First-principles data

MnFe2Sn (P4/mmm), on the lattice of MnFe2Al by PBEsol -> density of states within about 0.4 eV of the Fermi level 0.967 states/eV per atom, spin polarisation near the Fermi level 25.33 %, largest spin moment on one atom 2.552 μB
W3TaS4Se4 (P3m1, no. 156) by r2SCAN+rVV10 -> calculated band gap 0.00 eV